- ruthenium monosilicide [Pm-3m], under [111] uniaxial tensile stress: DFT (r2SCAN) (remark: past the first instability in r2SCAN) d(Ru–Si) of the most stretched bond at tensile strain ε = 25% 3.154 angstrom, d(Ru–Si) of the most stretched bond at tensile strain ε = 27.5% 3.217 angstrom, d(Ru–Si) of the most stretched bond at tensile strain ε = 30% 3.280 angstrom, d(Ru–Si) of the most stretched bond at tensile strain ε = 32.5% 3.343 angstrom